Relaxed structures from a DFT study of interstitial Zn at the Ga core of the 90° Shockley partial in GaSb (F-43m)

They can include metastable forms and reference structures, such as a clean host or a free molecule. Learned potentials proposed many of the starting structures, and made any amorphous part.

The defect in the dipole's cell (Ga288Sb288Zn), relaxed in r2SCAN:
577
Lattice="21.2393 -21.3152 0.0118 23.7565 21.3152 -0.032 0 0 17.3492" pbc="T T T"
Sb 22.116 -18.21 0.008
Sb 16.974 -14.64 0.008
Ga 19.484 -13.751 0.01
Sb 11.883 -11.095 0.02
Sb 19.444 -11.089 0.007
Ga 21.954 -10.208 0.003
Sb 21.985 -7.548 0.005
Ga 24.492 -6.659 -0.001
Ga 31.918 -6.706 0.013
Ga 9.293 -6.615 0.02
Ga 16.98 -6.645 0.001
Sb 31.966 -4.055 0.012
Sb 9.233 -3.957 0.018
Sb 17.101 -3.984 -0.004
Sb 24.613 -3.998 -0.001
Ga 4.132 -3.111 0.01
Ga 19.652 -3.114 0
Ga 27.123 -3.1 -0.009
Sb 20.017 -0.466 -0.006
Ga 1.216 0.447 0.025
Sb 22.856 3.1 -0.007
Sb 38.35 3.061 0.003
Sb 15.523 3.233 -0.009
Ga 25.379 4.008 -0.007
Ga 40.846 4.016 -0.013
Ga 18.001 4.054 -0.006
Sb 33.098 6.604 0.021
Sb 18.068 6.686 -0.001
Sb 25.498 6.664 -0.005
Ga 28.02 7.544 0
Ga 35.629 7.525 -0.007
Ga 20.551 7.562 -0.007
Sb 20.573 10.208 -0.002
Sb 28.059 10.206 -0.003
Ga 15.608 11.042 0.021
Ga 23.059 11.105 -0.01
Ga 30.576 11.093 0.011
Sb 23.019 13.76 -0.012
Sb 30.55 13.759 -0.004
Ga 18.052 14.57 -0.018
Ga 25.51 14.651 -0.014
Sb 25.395 17.308 -0.023
Ga 20.399 18.179 -0.019
Sb 3.754 -0.455 0.081
Ga 8.612 0.462 0.054
Ga 33.074 3.91 0.067
Sb 15.582 13.678 0.064
Ga 34.465 -3.265 0.185
Ga 14.999 0.664 0.315
Sb 34.984 -0.685 0.691
Ga 12.7 0.698 1.279
Sb 37.622 -0.659 1.916
Sb 13.231 -3.855 1.99
Ga 10.538 -1.536 2.033
Sb 11.88 3.155 2.024
Sb 30.626 -11.104 2.139
Ga 13.175 -6.538 2.105
Sb 31.104 -0.5 2.119
Sb 23.732 -0.447 2.147
Ga 26.282 0.458 2.089
Ga 42.509 0.469 2.137
Sb 26.637 3.104 2.148
Ga 7.022 4.055 2.124
Ga 14.291 4.147 2.123
Ga 9.416 7.584 2.089
Sb 21.647 17.284 2.148
Ga 24.114 18.191 2.146
Sb 18.386 -18.195 2.176
Ga 20.876 -17.296 2.179
Sb 20.752 -14.644 2.174
Sb 28.187 -14.623 2.151
Ga 15.658 -13.795 2.177
Ga 23.244 -13.757 2.17
Sb 15.651 -11.107 2.17
Sb 23.201 -11.103 2.167
Ga 33.125 -10.292 2.155
Ga 10.624 -10.161 2.193
Ga 18.176 -10.21 2.179
Ga 25.69 -10.206 2.168
Sb 33.113 -7.666 2.161
Sb 25.716 -7.555 2.166
Sb 10.635 -7.466 2.178
Sb 18.213 -7.537 2.184
Ga 20.741 -6.661 2.175
Ga 28.209 -6.677 2.157
Sb 5.416 -3.98 2.198
Sb 20.869 -3.998 2.181
Sb 28.304 -4.02 2.159
Ga 38.002 -3.274 2.165
Ga 30.798 -3.158 2.183
Ga 7.94 -3.084 2.228
Ga 15.85 -3.066 2.158
Ga 23.395 -3.097 2.164
Sb 16.43 -0.448 2.233
Ga 18.916 0.443 2.195
Ga 5.048 0.465 2.229
Sb 4.584 3.108 2.162
Sb 19.152 3.099 2.167
Ga 36.934 3.859 2.165
Ga 21.647 3.997 2.165
Ga 29.208 3.966 2.157
Sb 29.296 6.64 2.159
Sb 36.885 6.568 2.154
Sb 21.762 6.653 2.163
Sb 14.354 6.756 2.162
Ga 31.841 7.504 2.204
Ga 16.849 7.558 2.169
Ga 24.259 7.558 2.163
Sb 16.854 10.19 2.184
Sb 24.3 10.216 2.163
Sb 31.869 10.198 2.177
Ga 19.329 11.084 2.167
Ga 26.804 11.109 2.163
Sb 19.288 13.73 2.166
Sb 26.779 13.77 2.16
Ga 21.761 14.632 2.158
Ga 29.285 14.672 2.165
Sb 23.77 20.85 2.154
Ga 35.587 -6.82 2.273
Sb 34.288 3.008 2.289
Sb 35.559 -4.189 2.373
Sb 7.655 -0.38 2.4
Ga 33.549 0.442 2.608
Sb 12.719 -0.391 3.886
Sb 41.224 -0.468 4.241
Ga 29.873 0.446 4.239
Ga 38.651 0.449 4.198
Ga 10.669 4.102 4.223
Sb 10.654 6.73 4.244
Sb 22.125 -18.207 4.346
Ga 24.598 -17.305 4.35
Sb 16.97 -14.654 4.34
Sb 24.48 -14.657 4.339
Ga 19.482 -13.764 4.34
Ga 26.957 -13.769 4.334
Sb 19.448 -11.104 4.339
Sb 26.906 -11.124 4.332
Ga 29.388 -10.257 4.314
Ga 14.396 -10.163 4.331
Ga 21.956 -10.219 4.337
Sb 21.991 -7.56 4.336
Sb 29.381 -7.625 4.325
Sb 14.414 -7.471 4.304
Ga 31.88 -6.853 4.329
Ga 24.492 -6.66 4.332
Sb 31.881 -4.237 4.326
Sb 24.612 -4.004 4.328
Ga 19.632 -3.091 4.35
Ga 27.115 -3.11 4.323
Ga 12.13 -3.033 4.258
Sb 3.751 -0.463 4.346
Sb 27.386 -0.456 4.299
Ga 1.244 0.455 4.325
Sb 15.447 3.116 4.271
Sb 22.871 3.102 4.329
Sb 38.318 3.093 4.317
Sb 8.205 3.211 4.316
Ga 17.935 3.989 4.33
Ga 25.396 4.004 4.32
Ga 40.842 4.002 4.304
Sb 18.039 6.64 4.337
Sb 25.514 6.667 4.325
Ga 20.527 7.531 4.33
Ga 35.63 7.506 4.334
Ga 13.127 7.593 4.33
Ga 28.037 7.557 4.324
Sb 13.117 10.216 4.336
Sb 20.559 10.182 4.331
Sb 28.085 10.229 4.326
Ga 23.044 11.089 4.332
Ga 30.608 11.137 4.335
Sb 23.007 13.745 4.329
Sb 30.612 13.824 4.327
Ga 18.051 14.591 4.345
Ga 25.496 14.637 4.326
Sb 25.37 17.292 4.321
Ga 20.405 18.196 4.312
Sb 11.883 -11.11 4.353
Ga 16.962 -6.614 4.354
Ga 9.385 -6.528 4.363
Sb 39.214 -4.076 4.359
Sb 17.063 -3.942 4.367
Sb 9.41 -3.819 4.386
Ga 4.095 -3.123 4.356
Sb 19.998 -0.444 4.418
Ga 15.217 0.451 4.383
Ga 22.546 0.451 4.355
Sb 30.435 3.061 4.354
Sb 33.092 6.592 4.404
Ga 15.617 11.026 4.362
Sb 15.601 13.653 4.404
Ga 34.29 -3.292 4.538
Ga 33.056 3.896 4.464
Ga 8.785 0.639 4.68
Sb 33.803 -0.698 5.063
Ga 11.075 0.631 5.681
Sb 31.153 -0.673 6.258
Sb 37.665 -0.507 6.431
Ga 42.488 0.452 6.416
Sb 11.82 3.125 6.362
Ga 9.427 7.569 6.434
Sb 18.358 -18.209 6.51
Ga 20.856 -17.311 6.513
Sb 20.739 -14.655 6.513
Sb 28.188 -14.621 6.514
Ga 23.234 -13.77 6.511
Ga 15.706 -13.747 6.509
Sb 15.677 -11.078 6.494
Sb 23.19 -11.115 6.508
Sb 30.63 -11.109 6.481
Ga 33.116 -10.257 6.516
Ga 10.626 -10.177 6.525
Ga 18.198 -10.202 6.507
Ga 25.679 -10.223 6.498
Sb 25.698 -7.574 6.502
Sb 33.108 -7.631 6.526
Sb 10.637 -7.483 6.53
Sb 18.234 -7.54 6.503
Ga 20.758 -6.662 6.504
Ga 28.19 -6.713 6.495
Ga 13.177 -6.572 6.499
Sb 28.255 -4.07 6.498
Sb 5.417 -4.01 6.511
Sb 20.888 -4.004 6.501
Sb 13.241 -3.88 6.524
Ga 30.744 -3.274 6.475
Ga 37.959 -3.172 6.507
Ga 7.913 -3.064 6.521
Ga 23.412 -3.103 6.501
Sb 23.758 -0.455 6.512
Ga 4.855 0.448 6.55
Ga 26.263 0.476 6.491
Sb 4.594 3.109 6.504
Sb 19.129 3.089 6.503
Sb 26.619 3.119 6.5
Ga 14.303 3.999 6.459
Ga 21.639 3.985 6.495
Ga 29.169 4.004 6.494
Ga 37.04 3.987 6.524
Ga 7.042 4.058 6.513
Sb 14.328 6.648 6.479
Sb 21.757 6.645 6.498
Sb 29.281 6.667 6.503
Sb 36.951 6.654 6.501
Ga 16.815 7.519 6.506
Ga 24.26 7.543 6.494
Ga 31.818 7.543 6.54
Sb 16.84 10.161 6.529
Sb 24.299 10.203 6.497
Sb 31.86 10.223 6.514
Ga 19.323 11.053 6.5
Ga 26.804 11.092 6.496
Sb 19.295 13.699 6.498
Sb 26.772 13.753 6.492
Ga 21.758 14.638 6.495
Ga 29.277 14.646 6.492
Sb 21.648 17.296 6.488
Ga 24.117 18.201 6.49
Sb 23.795 20.863 6.46
Ga 35.594 -6.808 6.577
Sb 35.565 -4.177 6.645
Ga 15.832 -3.015 6.56
Sb 7.333 -0.446 6.609
Ga 18.689 0.447 6.578
Sb 34.52 3.06 6.634
Sb 16.086 -0.354 6.737
Ga 35.238 0.488 6.942
Sb 11.072 -0.422 8.196
Ga 30.139 0.448 8.541
Ga 10.687 4.078 8.55
Ga 29.41 -10.211 8.647
Sb 14.45 -7.526 8.646
Ga 11.712 -3.012 8.568
Sb 27.555 -0.459 8.592
Sb 41.384 -0.47 8.624
Ga 38.901 0.433 8.551
Sb 30.473 3.09 8.634
Sb 10.647 6.706 8.599
Ga 13.13 7.551 8.643
Sb 22.118 -18.211 8.683
Ga 24.593 -17.313 8.68
Sb 24.487 -14.656 8.677
Sb 16.975 -14.643 8.683
Ga 19.485 -13.754 8.685
Ga 26.954 -13.724 8.669
Sb 11.883 -11.102 8.698
Sb 19.447 -11.093 8.682
Sb 26.92 -11.082 8.668
Ga 14.409 -10.202 8.67
Ga 21.955 -10.21 8.678
Sb 21.988 -7.55 8.679
Sb 29.426 -7.567 8.664
Ga 16.988 -6.652 8.675
Ga 24.495 -6.659 8.674
Ga 31.917 -6.706 8.687
Ga 9.306 -6.629 8.697
Sb 31.965 -4.055 8.686
Sb 39.202 -4.106 8.652
Sb 9.212 -3.964 8.704
Sb 17.118 -3.99 8.675
Sb 24.618 -3.999 8.673
Ga 4.142 -3.108 8.695
Ga 19.667 -3.112 8.675
Ga 27.126 -3.1 8.665
Sb 20.019 -0.464 8.674
Ga 1.224 0.446 8.704
Ga 8.601 0.424 8.744
Ga 22.53 0.454 8.655
Sb 8.268 3.102 8.653
Sb 22.857 3.101 8.668
Sb 38.349 3.06 8.678
Sb 15.52 3.231 8.669
Ga 33.074 3.909 8.742
Ga 25.38 4.009 8.668
Ga 40.846 4.014 8.662
Ga 17.998 4.052 8.671
Sb 33.098 6.602 8.697
Sb 18.066 6.684 8.675
Sb 25.5 6.665 8.67
Ga 28.022 7.546 8.675
Ga 35.629 7.52 8.669
Ga 20.55 7.562 8.668
Sb 13.123 10.178 8.652
Sb 20.573 10.207 8.673
Sb 28.062 10.209 8.672
Ga 15.606 11.041 8.696
Ga 23.059 11.105 8.665
Ga 30.58 11.095 8.687
Sb 15.581 13.677 8.739
Sb 23.02 13.76 8.663
Sb 30.555 13.764 8.671
Ga 18.051 14.569 8.657
Ga 25.512 14.652 8.662
Sb 25.403 17.309 8.656
Ga 20.396 18.179 8.657
Sb 3.766 -0.453 8.764
Ga 34.464 -3.265 8.86
Ga 14.955 0.672 9.009
Sb 34.984 -0.686 9.366
Ga 12.665 0.654 10.001
Sb 37.621 -0.66 10.59
Sb 13.232 -3.865 10.682
Sb 11.879 3.146 10.688
Sb 20.753 -14.644 10.849
Sb 28.187 -14.624 10.82
Ga 23.246 -13.759 10.843
Sb 15.655 -11.115 10.846
Sb 23.202 -11.104 10.842
Sb 30.625 -11.1 10.811
Ga 33.125 -10.291 10.829
Ga 25.691 -10.207 10.841
Sb 33.112 -7.666 10.835
Sb 25.716 -7.555 10.841
Ga 20.744 -6.663 10.849
Ga 28.21 -6.677 10.832
Ga 13.178 -6.554 10.773
Sb 28.305 -4.021 10.835
Ga 38 -3.274 10.84
Ga 15.864 -3.052 10.818
Ga 23.401 -3.097 10.839
Sb 31.104 -0.501 10.793
Sb 23.735 -0.448 10.822
Ga 26.284 0.458 10.764
Ga 42.511 0.469 10.812
Sb 4.592 3.096 10.837
Sb 19.151 3.098 10.842
Sb 26.638 3.104 10.823
Ga 36.934 3.858 10.84
Ga 21.646 3.998 10.84
Ga 29.208 3.966 10.832
Ga 7.026 4.053 10.786
Ga 14.287 4.143 10.801
Sb 29.296 6.641 10.835
Sb 36.885 6.566 10.83
Sb 21.763 6.653 10.838
Sb 14.351 6.752 10.837
Ga 9.413 7.589 10.758
Ga 16.846 7.556 10.844
Ga 24.26 7.559 10.838
Sb 24.303 10.218 10.837
Ga 19.328 11.083 10.842
Ga 26.808 11.113 10.838
Sb 19.288 13.729 10.841
Sb 26.786 13.775 10.834
Ga 21.761 14.632 10.833
Ga 29.295 14.678 10.844
Sb 21.647 17.284 10.822
Ga 24.114 18.191 10.821
Sb 23.773 20.85 10.83
Sb 18.387 -18.195 10.851
Ga 20.878 -17.296 10.853
Ga 15.659 -13.801 10.852
Ga 10.625 -10.164 10.87
Ga 18.178 -10.213 10.853
Sb 10.637 -7.467 10.862
Sb 18.217 -7.541 10.86
Ga 35.586 -6.819 10.947
Sb 5.453 -3.972 10.871
Sb 20.878 -4 10.855
Ga 30.798 -3.158 10.859
Ga 7.966 -3.034 10.92
Sb 16.417 -0.435 10.912
Ga 18.908 0.442 10.872
Ga 5.075 0.452 10.915
Ga 31.841 7.504 10.879
Sb 16.853 10.188 10.859
Sb 31.869 10.199 10.853
Sb 35.557 -4.189 11.048
Sb 34.288 3.007 10.964
Sb 7.663 -0.369 11.073
Ga 33.549 0.442 11.283
Sb 12.678 -0.395 12.528
Ga 12.105 -2.997 12.92
Sb 41.223 -0.468 12.915
Ga 29.873 0.446 12.914
Ga 38.65 0.449 12.873
Sb 15.441 3.097 12.942
Ga 10.668 4.117 12.878
Sb 10.652 6.742 12.913
Sb 22.127 -18.207 13.021
Ga 24.602 -17.307 13.02
Sb 16.971 -14.654 13.016
Sb 24.481 -14.659 13.013
Ga 19.482 -13.764 13.015
Ga 26.958 -13.768 13.004
Sb 11.883 -11.108 13.031
Sb 19.448 -11.103 13.015
Sb 26.906 -11.124 13.005
Ga 29.388 -10.257 12.989
Ga 14.397 -10.163 13.001
Ga 21.956 -10.218 13.011
Sb 21.99 -7.559 13.012
Sb 29.381 -7.625 13
Sb 14.415 -7.473 12.978
Ga 31.88 -6.853 13.004
Ga 24.492 -6.661 13.007
Ga 16.961 -6.613 13.024
Ga 9.391 -6.499 13.042
Sb 31.881 -4.236 13.002
Sb 39.213 -4.076 13.033
Sb 24.612 -4.005 13.005
Sb 17.064 -3.942 13.032
Sb 9.419 -3.789 13.05
Ga 4.107 -3.122 13.024
Ga 19.631 -3.092 13.016
Ga 27.116 -3.11 13
Sb 3.756 -0.461 13.021
Sb 27.386 -0.456 12.974
Ga 1.248 0.456 12.999
Ga 22.546 0.451 13.029
Sb 22.871 3.102 13.004
Sb 30.435 3.061 13.029
Sb 38.318 3.093 12.992
Sb 8.199 3.235 12.992
Ga 17.926 3.981 13.004
Ga 25.396 4.005 12.995
Ga 40.842 4.002 12.979
Sb 18.036 6.634 13.011
Sb 25.516 6.669 12.999
Ga 20.524 7.529 13.004
Ga 35.63 7.508 13.01
Ga 13.128 7.596 13.003
Ga 28.039 7.56 12.999
Sb 13.117 10.218 13.01
Sb 20.559 10.18 13.004
Sb 28.088 10.233 13.001
Ga 15.618 11.028 13.036
Ga 23.044 11.089 13.006
Ga 30.611 11.144 13.012
Sb 23.008 13.745 13.002
Sb 30.622 13.832 13.004
Ga 18.051 14.592 13.019
Ga 25.498 14.638 12.999
Sb 25.379 17.293 12.99
Ga 20.404 18.196 12.985
Sb 19.999 -0.445 13.09
Ga 15.155 0.428 13.058
Ga 33.057 3.897 13.139
Sb 33.092 6.592 13.08
Sb 15.601 13.654 13.078
Ga 34.29 -3.292 13.214
Ga 8.747 0.661 13.344
Sb 33.802 -0.698 13.738
Ga 11.053 0.711 14.274
Sb 31.152 -0.673 14.933
Sb 11.821 3.162 15.028
Sb 37.664 -0.507 15.106
Ga 42.486 0.453 15.089
Ga 14.313 4.004 15.126
Ga 9.428 7.571 15.108
Sb 23.792 20.863 15.13
Sb 18.359 -18.208 15.185
Ga 20.856 -17.31 15.187
Sb 20.739 -14.654 15.188
Sb 28.186 -14.61 15.19
Ga 23.235 -13.768 15.183
Ga 15.705 -13.742 15.184
Sb 15.674 -11.072 15.17
Sb 23.19 -11.113 15.183
Sb 30.631 -11.108 15.155
Ga 33.117 -10.255 15.19
Ga 10.626 -10.16 15.198
Ga 18.196 -10.197 15.181
Ga 25.679 -10.223 15.173
Sb 25.698 -7.574 15.178
Sb 33.108 -7.629 15.201
Sb 10.642 -7.465 15.205
Sb 18.23 -7.535 15.178
Ga 20.754 -6.66 15.178
Ga 28.191 -6.715 15.171
Ga 13.18 -6.532 15.159
Sb 28.255 -4.071 15.175
Sb 5.418 -4.008 15.181
Sb 20.881 -4.003 15.175
Sb 13.228 -3.854 15.175
Ga 30.743 -3.274 15.151
Ga 37.96 -3.172 15.182
Ga 7.917 -3.071 15.204
Ga 23.407 -3.104 15.175
Ga 15.807 -3.032 15.213
Sb 23.757 -0.456 15.186
Ga 18.685 0.444 15.248
Ga 4.858 0.451 15.226
Ga 26.263 0.476 15.165
Sb 4.592 3.112 15.18
Sb 19.128 3.086 15.175
Sb 26.619 3.119 15.174
Ga 21.637 3.984 15.168
Ga 29.169 4.005 15.168
Ga 37.041 3.988 15.199
Ga 7.035 4.073 15.188
Sb 21.757 6.645 15.172
Sb 14.331 6.652 15.152
Sb 29.281 6.668 15.178
Sb 36.952 6.656 15.176
Ga 16.817 7.522 15.179
Ga 24.259 7.543 15.168
Ga 31.818 7.546 15.214
Sb 16.842 10.163 15.203
Sb 24.299 10.203 15.171
Sb 31.862 10.226 15.19
Ga 19.324 11.054 15.174
Ga 26.804 11.092 15.17
Sb 19.296 13.699 15.172
Sb 26.772 13.754 15.165
Ga 21.759 14.638 15.168
Ga 29.278 14.648 15.166
Sb 21.649 17.296 15.159
Ga 24.118 18.201 15.157
Ga 35.595 -6.807 15.251
Sb 35.566 -4.176 15.32
Sb 7.337 -0.447 15.286
Sb 34.521 3.061 15.308
Sb 16.089 -0.369 15.391
Ga 35.238 0.488 15.617
Sb 11.094 -0.392 16.803
Zn 11.733 -3.037 17.196
Ga 30.138 0.449 17.216
Ga 38.901 0.434 17.226
Ga 10.688 4.083 17.229
Ga 26.953 -13.721 17.348
Sb 26.92 -11.08 17.345
Ga 14.406 -10.185 17.343
Ga 29.412 -10.213 17.324
Sb 29.427 -7.568 17.34
Sb 14.44 -7.508 17.315
Sb 39.204 -4.105 17.326
Sb 27.554 -0.459 17.267
Sb 41.383 -0.47 17.297
Ga 22.528 0.453 17.328
Sb 8.261 3.127 17.331
Sb 30.473 3.091 17.308
Sb 10.649 6.71 17.275
Ga 13.133 7.553 17.317
Sb 13.124 10.18 17.327
Ga 24.589 -17.306 17.352
Sb 24.485 -14.651 17.351
